Simulation summary

[r2SCAN+rVV10] BPSG with an atomic ratio B:P:Si = 3:2:14 (modeled as Si28B6P4O75), one He atom, saddle point at one cell's bottleneck, ring of 4 Si + 1 B + 2 P + 7 O, center 2.03 Å from the closest atom of the pristine glass, closest contact d(He–O) = 2.33 Å (remark: the glass is a bond-switching model): He Bader charge = -0.02 e, Δr_max of the host atoms = 0.33 angstrom, glass deformation energy E_def = 0.14 eV
[r2SCAN+rVV10] Si32P4O74 supercell representing PSG with Si/P = 8, one He atom, guest stationary in the most stable position of one cell, its centre 3.04 Å from the nearest atom of the empty glass, nearest guest–host pair He–O at 3.05 Å (remark: the glass is a bond-switching model): He Bader charge = -0.01 e, Δr_max of the host atoms = 0.01 angstrom, glass deformation energy E_def = 0.00 eV